Computed values

α-alumina (R-3c, No. 167), Ta_i, spin magnetic moments of 1 and 2 μB in charge states +2 and +1, respectively by r2SCAN + one-dimensional multiphonon theory with HSE06 coupling (remark: one charge is never the lowest (negative U); other routes probably dominate; such values missed their lab check badly, and real capture can be far faster) -> direct multiphonon capture cross-section at 300 K (electron capture at charge +2) 6.7e-18 cm²
ferroelectric orthorhombic hafnium oxide, C_O, on O bonded to 4 Hf at 2.18 Å on average, magnetization 0 μB per cell at charge +4 and 1 μB per cell at charge +3, not the lowest-energy form at charge +4 by HSE06 + one-dimensional multiphonon theory (remark: it has rearranged away from the named sites; from an extrapolated curve; other routes probably dominate; such values missed their lab check badly, and real capture can be far faster) -> direct multiphonon capture cross-section at 300 K (electron capture at charge +4) 1.8e-23 cm², direct multiphonon capture cross-section at 150 K (electron capture at charge +4) 1e-24 cm², direct multiphonon capture cross-section at 450 K (electron capture at charge +4) 4.6e-22 cm², direct multiphonon capture coefficient at 300 K (electron capture at charge +4) 1.6e-16 cm³/s, activation energy of the capture cross-section near 300 K (electron capture at charge +4) 0.17 eV
4H-silicon carbide, B_C-Mg_Si associate, on the hexagonal C and hexagonal Si sites, magnetic moment 0 μB in the +3 charge state and 1 μB in the +2 state, metastable configuration at charge +2 by HSE06 + one-dimensional multiphonon theory (remark: it has rearranged away from the named sites; the same atoms are lower as another defect; one charge is never the lowest (negative U); from an extrapolated curve; other routes probably dominate; such values missed their lab check badly, and real capture can be far faster) -> direct multiphonon capture cross-section at 300 K (electron capture at charge +3) 2.8e-20 cm², direct multiphonon capture cross-section at 150 K (electron capture at charge +3) 1.6e-20 cm², direct multiphonon capture cross-section at 450 K (electron capture at charge +3) 9e-20 cm², direct multiphonon capture coefficient at 300 K (electron capture at charge +3) 5.4e-13 cm³/s, activation energy of the capture cross-section near 300 K (electron capture at charge +3) 0.05 eV
bixbyite In2O3 (Ia-3), Br on O's site, net spin 1 μB at charge +2 and 0 μB at charge +1 by DD-r2SCAN + one-dimensional multiphonon theory with HSE06 coupling (remark: the host also self-traps holes; from an extrapolated curve; the repulsion is overstated; such values missed their lab check badly, and real capture can be far faster) -> direct multiphonon capture cross-section at 300 K (hole capture at charge +1) 6.5e-21 cm²